DFT results

| compound | space group | case | functional | result |
|---|---|---|---|---|
| IrMgRhTi | F-43m | - | HSE06 | calculated band gap 0.0 eV |
| F6GaV | R-3 | +2.25% biaxial strain in the (0001) plane | TM | largest spin moment on one atom 1.830 μB; energy relative to the unstrained cell 0.508 meV/atom; mean in-plane stress, positive in tension 1.186 GPa |